PBEsol+DMFT gives Fe5MnPt4 in P4/m a max. long-lived d moment (PM state) of 3.494 μ_B and a largest unscreened (instantaneous) d-shell local moment of 3.681 μ_B.
PBEsol+DMFT gives Hf4N4Nb3Ta in I4mm a max. long-lived d moment (PM state) of 0.091 μ_B, a largest unscreened (instantaneous) d-shell local moment of 1.704 μ_B and a quasiparticle mass enhancement factor m*/m_b of 1.054.
PBEsol+DMFT gives a (0001)-oriented Fe2Ir3 surface in R-3m (10.6 Å thick film) a max. long-lived d moment (PM state) of 2.001 μ_B and a largest unscreened (instantaneous) d-shell local moment of 2.503 μ_B.
PBEsol+DMFT gives CrPd3Pt12 in P4/mmm a max. long-lived d moment (PM state) of 3.424 μ_B and a largest unscreened (instantaneous) d-shell local moment of 3.684 μ_B.
PBEsol+DMFT gives the S_B defect in AlB2-type B2Mn (site fraction 1/16) a max. long-lived d moment (PM state) of 2.301 μ_B and a largest unscreened (instantaneous) d-shell local moment of 2.870 μ_B.
PBEsol+DMFT predicts that RuAgO4 in C2/c has a max. long-lived d moment (PM state) of 0.235 μ_B and a largest unscreened (instantaneous) d-shell local moment of 1.673 μ_B.
PBEsol+DMFT predicts that MnPb2Zr6 in P-62m has a max. long-lived d moment (PM state) of 0.414 μ_B, a largest unscreened (instantaneous) d-shell local moment of 2.053 μ_B and a quasiparticle mass enhancement factor m*/m_b of 1.085.
PBEsol+DMFT gives a thin film exposing the (0001) face of Sn2V (around 7 angstroms thick, outermost tin swapped out for lead) a max. long-lived d moment (PM state) of 3.151 μ_B and a largest unscreened (instantaneous) d-shell local moment of 3.415 μ_B.
PBEsol+DMFT gives the Vac_N^{0} defect (next to 2 Cr, 1 Hf and 3 Zr) in Cr2HfN5Zr2 in C2/m (30-atom host supercell) a max. long-lived d moment (PM state) of 2.757 μ_B and a largest unscreened (instantaneous) d-shell local moment of 3.135 μ_B.
PBEsol+DMFT predicts that W substituting for Ta in TaMo3 in P4/nmm (1 in 8) has a max. long-lived d moment (PM state) of 0.088 μ_B and a largest unscreened (instantaneous) d-shell local moment of 1.754 μ_B.
PBEsol+DMFT gives CaNiAgGe in P4/nmm a max. long-lived d moment (PM state) of 0.074 μ_B, a largest unscreened (instantaneous) d-shell local moment of 0.978 μ_B and a quasiparticle mass enhancement factor m*/m_b of 1.122.
PBEsol+DMFT gives MgFe2 in P63/mmc a max. long-lived d moment (PM state) of 1.746 μ_B, a largest unscreened (instantaneous) d-shell local moment of 2.318 μ_B and a quasiparticle mass enhancement factor m*/m_b of 4.049.
PBEsol+DMFT predicts that GaInRu in Cmcm has a max. long-lived d moment (PM state) of 0.121 μ_B, a largest unscreened (instantaneous) d-shell local moment of 1.460 μ_B and a quasiparticle mass enhancement factor m*/m_b of 1.153.
PBEsol+DMFT gives Al4FeLa2Ni2Ru in P-4m2 a max. long-lived d moment (PM state) of 1.485 μ_B, a largest unscreened (instantaneous) d-shell local moment of 2.149 μ_B and a quasiparticle mass enhancement factor m*/m_b of 1.889.
PBEsol+DMFT predicts that the Vac_Hf^{0} defect in Co2FeGa2HfIr2 in P-4m2 (32-atom host supercell) has a max. long-lived d moment (PM state) of 2.545 μ_B and a largest unscreened (instantaneous) d-shell local moment of 2.766 μ_B.
PBEsol+DMFT predicts that the Nb_Co^{0} defect (next to 1 Co, 4 Nb and 7 Ru) in Ag2Co2Nb3Ru5 in Pm (24-atom host supercell) has a max. long-lived d moment (PM state) of 0.416 μ_B and a largest unscreened (instantaneous) d-shell local moment of 1.730 μ_B.